Computed values

With HSE06, we obtain for interstitial Mo in α-Al2O3 [R-3c] (charge +1, spin 1/2, about Ci symmetry, nucleus: Al with 6 O at 1.84 to 1.97 Å, 3.69 Å from the atom with the most spin, mean of 2 alike) (remark: the isotropic part lacks core polarization) a principal ²⁷Al hyperfine coupling of smallest magnitude of 8.00 MHz, an intermediate-magnitude principal value of the ²⁷Al hyperfine tensor of 8.08 MHz and a largest-magnitude principal value of the ²⁷Al hyperfine tensor of 10.5 MHz.
With HSE06, we obtain for a defect pair of a Hf dopant on an Al site and a N interstitial in wurtzite aluminum nitride [P6$_3$mc, no. 186] (charge +1, spin 1/2, about C1 symmetry, nucleus: Al with 4 N at 1.86 to 1.89 Å, 5.21 Å from the atom with the most spin) (remark: the isotropic part lacks core polarization) a principal ²⁷Al hyperfine coupling of smallest magnitude of 4.99 MHz, an intermediate-magnitude principal value of the ²⁷Al hyperfine tensor of 5.10 MHz and a largest-magnitude principal value of the ²⁷Al hyperfine tensor of 7.56 MHz.